Simulation summary

α-cristobalite SiO2(101) with 4.9 single Si-OH groups per nm², reaction O-MoCl4* + iPrOH → O-MoCl3(OiPr)* + HCl (co-reactant's ligand exchange; following O-H* + MoCl5 → O-MoCl4* + HCl; the grafted Mo is bonded to one O of the surface), 1.63 nm² cell / r2SCAN+rVV10 / r(Mo-O), bond formed, in the product geometry: 1.90 Å / r(H-O), bond formed, in the product geometry: 0.97 Å
hydroxylated monoclinic HfO2(-111) with 2.3 terminal and 2.3 bridging OH/nm², reaction O-H* + O-MoO2Cl* → (O)2MoO2* + HCl (later ligand exchange; following O-H* + MoO2Cl2 → O-MoO2Cl* + HCl; the grafted Mo is bonded to two O of the surface), 1.31 nm² cell / r2SCAN+rVV10 / r(Mo-O), bond formed, in the product geometry: 2.63 Å
amorphous TiO2 with 4.1 OH per 100 Å² of surface, reaction O-H* + MoCl5 → O-MoCl4* + HCl, 1.46 nm² cell / r2SCAN+rVV10 (remark: one patch of a glass that a learned potential made) / d_Mo-O (new bond, product state): 1.79 Å